Calculated properties

LAK on r2SCAN geometries gives an O atom (bonded to 2 Ga and 1 Zn; 2.49 Å from the defect) at an O vacancy holding one H (charge -1; as H on metal; the missing O was bonded to 2 Ga and 1 Zn; nearest metals Zn at 1.7 Å, Ga at 1.9 Å, Zn at 2.5 Å, Zn at 3.0 Å and Ga at 3.1 Å) in a-Ga-Zn-O (cation ratio Ga:Zn = 1:1) (remark: such values missed their lab check; a learned potential made the glass; metals trap two of the electrons; includes a lasting rearrangement of the glass) an oxygen-17 quadrupolar coupling C_Q of 4.16 MHz.

r2SCAN meta-GGA predicts that an O atom (bonded to 2 In, 1 Ga and 1 Zn; 3.35 Å from the defect) at interstitial H (charge -1; as a hydroxyl; nearest metals Ga at 2.3 Å, Ga at 2.5 Å, Ga at 2.6 Å, Zn at 2.6 Å and In at 2.6 Å) in In-Ga-Zn oxide (amorphous, 2:1:2 metal atomic ratio) (remark: such values missed their lab check; a learned potential made the glass; metals trap two of the electrons, and in HSE06 such forms are almost never as stable as charge +1; includes a lasting rearrangement of the glass) has an oxygen-17 quadrupolar coupling C_Q of -1.90 MHz and an asymmetry parameter of the nuclear quadrupole interaction of 0.55.

HSE06 on r2SCAN geometries gives an O atom (bonded to 2 In and 1 Ga; 2.67 Å from the defect) at interstitial H (charge -1; as H on metal; nearest metals In at 2.0 Å, In at 2.0 Å, Ga at 2.6 Å, Zn at 3.2 Å and In at 3.3 Å) in In-Ga-Zn oxide (amorphous, 2:3:1 metal atomic ratio) (remark: such values missed their lab check; a learned potential made the glass; usually not the lowest form at this charge) an oxygen-17 quadrupolar coupling C_Q of 3.53 MHz.

r2SCAN meta-GGA gives an O atom (bonded to 2 In, 1 Ga and 1 Zn at 1.90 to 2.27 Å) in In-Ga-Zn oxide (amorphous, 3:2:1 metal atomic ratio) (non-defective cell, melt-quench realization 3) (remark: such values missed their lab check; a learned potential made the glass; the sign means little, as η is near 1) an oxygen-17 quadrupolar coupling C_Q of 3.64 MHz and an asymmetry parameter of the nuclear quadrupole interaction of 1.

HSE06 on r2SCAN geometries predicts that an O atom (bonded to 4 Zn; 3.39 Å from the defect) at an O vacancy holding one H (charge -1; as H on metal; the missing O was bonded to 4 Zn; nearest metals Zn at 1.7 Å, Zn at 2.0 Å, Zn at 2.3 Å, Zn at 2.7 Å and Zn at 3.3 Å) in a-Ga-Zn-O (cation ratio Ga:Zn = 1:2) (remark: such values missed their lab check; a learned potential made the glass; it may ionize in a larger cell; metals trap two of the electrons, and in HSE06 such forms are almost never as stable as charge +1; includes a lasting rearrangement of the glass) has an oxygen-17 quadrupolar coupling C_Q of -2.69 MHz.

r2SCAN meta-GGA gives an O atom (bonded to 1 In, 1 Ga and 1 Zn; 3.10 Å from the defect) at an O vacancy holding one H (charge -1; as H on metal; the missing O was bonded to 1 In, 1 Ga and 1 Zn; nearest metals Zn at 1.7 Å, Ga at 1.7 Å, In at 2.3 Å, In at 2.8 Å and Zn at 3.2 Å) in In-Ga-Zn oxide (amorphous, 2:1:3 metal atomic ratio) (remark: such values missed their lab check; a learned potential made the glass; it may ionize in a larger cell; metals trap two of the electrons, and in HSE06 such forms are almost never as stable as charge +1; the sign means little, as η is near 1) an oxygen-17 quadrupolar coupling C_Q of 5.64 MHz and an asymmetry parameter of the nuclear quadrupole interaction of 0.94.

r2SCAN meta-GGA predicts that an O atom (bonded to 3 In at 2.02 to 2.11 Å) in In-Ga-Zn oxide (amorphous, 10:1:1 metal atomic ratio) (non-defective cell, melt-quench realization 6) (remark: such values missed their lab check; a learned potential made the glass) has an oxygen-17 quadrupolar coupling C_Q of 3.95 MHz and an asymmetry parameter of the nuclear quadrupole interaction of 0.35.

r2SCAN meta-GGA gives an O atom (bonded to 1 In, 2 Ga and 1 Zn; to 1 In, 1 Ga and 1 Zn without the defect; 1.77 Å from the defect) at an O vacancy (charge +2; the missing O was bonded to 1 In and 2 Ga; nearest metals Ga at 1.7 Å, Ga at 2.2 Å, In at 2.3 Å, Zn at 3.1 Å and In at 3.3 Å) in In-Ga-Zn oxide (amorphous, 2:1:1 metal atomic ratio) (remark: such values missed their lab check; a learned potential made the glass; includes a lasting rearrangement of the glass) an oxygen-17 quadrupolar coupling C_Q of 5.49 MHz and an asymmetry parameter of the nuclear quadrupole interaction of 0.30.

HSE06 on r2SCAN geometries gives an O atom (bonded to 1 In and 2 Zn; 3.70 Å from the defect) at interstitial H (charge -1; as a hydroxyl; nearest metals Zn at 2.5 Å, Zn at 2.5 Å, In at 2.7 Å, In at 2.9 Å and Zn at 3.0 Å) in a-In-Zn-O (cation ratio In:Zn = 1:2) (remark: such values missed their lab check; a learned potential made the glass; it may ionize in a larger cell; metals trap two of the electrons, and in HSE06 such forms are almost never as stable as charge +1; includes a lasting rearrangement of the glass) an oxygen-17 quadrupolar coupling C_Q of 5.56 MHz.

r2SCAN meta-GGA predicts that an O atom (bonded to 2 Ga and 1 Zn at 1.85 to 1.96 Å) in amorphous InGaZnO4 generated with a cooling rate of 3 K/ps (non-defective cell, melt-quench realization 6) (remark: such values missed their lab check; a learned potential made the glass) has an oxygen-17 quadrupolar coupling C_Q of 4.82 MHz and an asymmetry parameter of the nuclear quadrupole interaction of 0.77.

LAK on r2SCAN geometries predicts that an O atom (bonded to 1 Ga and 2 Zn; 3.01 Å from the defect) at interstitial H (charge -1; as a hydroxyl; nearest metals Zn at 2.5 Å, Zn at 2.5 Å, Zn at 3.3 Å, Zn at 3.4 Å and Zn at 3.6 Å) in amorphous Ga-Zn oxide (Ga:Zn = 1:5) (remark: such values missed their lab check; a learned potential made the glass; it may ionize in a larger cell; metals trap two of the electrons, and in HSE06 such forms are almost never as stable as charge +1) has an oxygen-17 quadrupolar coupling C_Q of 4.58 MHz.

HSE06 on r2SCAN geometries gives an O atom (bonded to 1 In and 2 Ga; to 1 In and 1 Ga without the defect; 3.47 Å from the defect) at interstitial H (charge -1; as H on metal; nearest metals Ga at 1.7 Å, Ga at 1.8 Å, Ga at 2.7 Å, Ga at 3.2 Å and Ga at 3.2 Å) in a-In-Ga-O (cation ratio In:Ga = 1:5) (remark: such values missed their lab check; a learned potential made the glass; usually not the lowest form at this charge) an oxygen-17 quadrupolar coupling C_Q of 5.87 MHz.

HSE06 on r2SCAN geometries gives an O atom (bonded to 3 Ga at 1.84 to 2.00 Å) in amorphous Ga-Zn oxide (Ga:Zn = 5:1) (defect-free, quenched sample 5) (remark: such values missed their lab check; a learned potential made the glass) an oxygen-17 quadrupolar coupling C_Q of 5.70 MHz.

r2SCAN meta-GGA gives an O atom (bonded to 2 Ga and 1 Zn; to 2 Ga and 2 Zn without the defect; 2.72 Å from the defect) at an O vacancy (charge +2; the missing O was bonded to 2 Ga and 2 Zn; nearest metals Zn at 2.1 Å, Ga at 2.5 Å, Zn at 2.5 Å, Ga at 3.3 Å and Ga at 3.3 Å) in In-Ga-Zn oxide (amorphous, 1:3:6 metal atomic ratio) (remark: such values missed their lab check; a learned potential made the glass; includes a lasting rearrangement of the glass) an oxygen-17 quadrupolar coupling C_Q of -4.11 MHz and an asymmetry parameter of the nuclear quadrupole interaction of 0.87.

r2SCAN meta-GGA predicts that an O atom (bonded to 2 Ga and 1 Zn; 2.48 Å from the defect) at an O vacancy holding one H (charge -1; as H on metal; the missing O was bonded to 2 Ga and 2 Zn; nearest metals Ga at 1.8 Å, Zn at 2.1 Å, Zn at 2.1 Å, Ga at 2.4 Å and Ga at 3.3 Å) in a-Ga-Zn-O (cation ratio Ga:Zn = 2:1) (remark: such values missed their lab check; a learned potential made the glass; metals trap two of the electrons; includes a lasting rearrangement of the glass) has an oxygen-17 quadrupolar coupling C_Q of 5.43 MHz and an asymmetry parameter of the nuclear quadrupole interaction of 0.35.

r2SCAN meta-GGA predicts that an O atom (bonded to 2 In and 2 Zn at 1.97 to 2.28 Å) in amorphous In-Zn oxide (In:Zn = 5:1) (defect-free, quenched sample 4) (remark: such values missed their lab check; a learned potential made the glass; the sign means little, as η is near 1) has an oxygen-17 quadrupolar coupling C_Q of -3.09 MHz and an asymmetry parameter of the nuclear quadrupole interaction of 0.91.

HSE06 on r2SCAN geometries gives an O atom (bonded to 2 Ga and 2 Zn; 3.50 Å from the defect) at an O vacancy (charge +2; the missing O was bonded to 2 Ga and 1 Zn; nearest metals Ga at 2.5 Å, Zn at 2.7 Å, Ga at 2.7 Å, Ga at 2.9 Å and Ga at 3.1 Å) in In-Ga-Zn oxide (amorphous, 1:2:1 metal atomic ratio) (remark: such values missed their lab check; a learned potential made the glass) an oxygen-17 quadrupolar coupling C_Q of -2.89 MHz.

r2SCAN meta-GGA gives an O atom (bonded to 2 In and 1 Ga; 3.96 Å from the defect) at an O vacancy with one H 3.4 Å away (charge -1; as H on metal; the missing O was bonded to 3 In and 1 Ga; the metals nearest to the vacant site are In at 1.5 Å, In at 2.0 Å, Ga at 2.2 Å, In at 3.3 Å and Ga at 3.6 Å) in a-In-Ga-O (cation ratio In:Ga = 1:1) (remark: such values missed their lab check; a learned potential made the glass; metals trap two of the electrons, and in HSE06 such forms are almost never as stable as charge +1) an oxygen-17 quadrupolar coupling C_Q of 5.12 MHz and an asymmetry parameter of the nuclear quadrupole interaction of 0.33.

HSE06 on r2SCAN geometries gives an O atom (bonded to 1 In and 3 Ga at 1.93 to 2.41 Å) in amorphous In-Ga-Zn oxide (In:Ga:Zn = 3:1:1) (defect-free, quenched sample 7) (remark: such values missed their lab check; a learned potential made the glass; the sign means little, as η is near 1) an oxygen-17 quadrupolar coupling C_Q of -2.06 MHz.

HSE06 on r2SCAN geometries predicts that an O atom (bonded to 1 In, 1 Ga and 2 Zn; 3.21 Å from the defect) at an O vacancy with one H 2.2 Å away (charge -1; as H on metal; the missing O was bonded to 2 In and 2 Ga; the metals nearest to the vacant site are In at 1.5 Å, Zn at 1.7 Å, In at 2.3 Å, Ga at 2.8 Å and Ga at 3.7 Å) in In-Ga-Zn oxide (amorphous, 4:2:3 metal atomic ratio) (remark: such values missed their lab check; a learned potential made the glass; metals trap two of the electrons, and in HSE06 such forms are almost never as stable as charge +1) has an oxygen-17 quadrupolar coupling C_Q of 3.55 MHz.

HSE06 on r2SCAN geometries predicts that an O atom (bonded to 1 In and 2 Ga; 3.83 Å from the defect) at interstitial H (charge -1; as a hydroxyl; nearest metals Ga at 2.5 Å, Ga at 2.6 Å, In at 2.6 Å, Ga at 2.8 Å and In at 2.8 Å) in a-In-Ga-O (cation ratio In:Ga = 1:2) (remark: such values missed their lab check; a learned potential made the glass; metals trap two of the electrons, and in HSE06 such forms are almost never as stable as charge +1; includes a lasting rearrangement of the glass) has an oxygen-17 quadrupolar coupling C_Q of 5.63 MHz.

HSE06 on r2SCAN geometries predicts that an O atom (bonded to 2 Ga and 2 Zn; 2.97 Å from the defect) at interstitial H (charge +1; as a hydroxyl; nearest metals Ga at 2.3 Å, Ga at 2.4 Å, Zn at 2.5 Å, Zn at 2.6 Å and Ga at 3.1 Å) in In-Ga-Zn oxide (amorphous, 1:4:1 metal atomic ratio) (remark: such values missed their lab check; a learned potential made the glass) has an oxygen-17 quadrupolar coupling C_Q of 4.46 MHz.

HSE06 on r2SCAN geometries predicts that an O atom (bonded to 2 In and 2 Ga at 1.89 to 2.28 Å) in a-In-Ga-O (cation ratio In:Ga = 2:1) (non-defective cell, melt-quench realization 3) (remark: such values missed their lab check; a learned potential made the glass; the sign means little, as η is near 1) has an oxygen-17 quadrupolar coupling C_Q of 2.70 MHz.

r2SCAN meta-GGA predicts that an O atom (bonded to 4 In; 2.92 Å from the defect) at an O vacancy holding two H (charge +2; as one H on metal and a hydroxyl; the missing O was bonded to 2 In and 2 Zn; nearest metals Zn at 2.2 Å, In at 2.2 Å, Zn at 2.3 Å, In at 2.6 Å and In at 2.9 Å) in a-In-Zn-O (cation ratio In:Zn = 2:1) (remark: such values missed their lab check; a learned potential made the glass; includes a lasting rearrangement of the glass) has an oxygen-17 quadrupolar coupling C_Q of 2.05 MHz and an asymmetry parameter of the nuclear quadrupole interaction of 0.72.